{"compound": "La8PtAs3Te4", "space_group": "R-3m", "method": "r2SCAN+rVV10", "site moments (Pt) [μB]": 0.03}
{"compound": "Cu3Fe(PO4)4", "space_group": "Pm", "method": "r2SCAN+U", "site moments (Fe) [μB]": 3.97}